At the DFT-PBEsol level, VFe2Sn3 (Cmmm) shows a density of electronic states g(E) within roughly 0.4 eV on either side of the Fermi level of 0.894 states/eV per atom, a spin polarization near the Fermi level of 13.51 % and a maximum atom-resolved spin moment of 1.825 μ_B. At the DFT-PBEsol level, Zr4AgAu3Zn8 (Imm2) shows a density of electronic states g(E) within roughly 0.4 eV on either side of the Fermi level of 0.478 states/eV per atom and a formation energy referenced to the Cmcm phases of ZrAuZn2 and ZrAgZn2 of 0.989 meV atom⁻¹. According to r2SCAN+rVV10, Rh incorporated on the In sublattice (site 2 of 2) in In3Te4 (R-3m) (1 in 12) has a density of electronic states g(E) within roughly 0.4 eV on either side of the Fermi level of 0.211 states/eV per atom. At the DFT-r2SCAN level, CuPd6AuSn4 (P-3m1) shows a density of electronic states g(E) within roughly 0.4 eV on either side of the Fermi level of 0.323 states/eV per atom.